Calculated properties

| Compound | Space group | Case | Theory | Remark | Density of states within about 0.2 eV of the Fermi level [states/eV per atom] |
|---|---|---|---|---|---|
| orthorhombic TiVSi4 | F222 | (110) surface plane, 6.1 Å thick film | DFT (LDA) | - | 0.848 |
| hexagonal MgPb3 | P-6m2 | (11-20) surface plane, 3.5 Å thick film | DFT-PBE | doubtful | 0.663 |
| Li3Al2 | - | (10-11)-oriented film, roughly 11 Å in thickness, corresponding to a {411} face of the cubic parent | DFT-PBEsol | - | 0.303 |
| SnCu | - | (10-10)-oriented film, about 11 Å thick, with bismuth in place of the outermost tin | DFT-PBEsol | doubtful | 0.403 |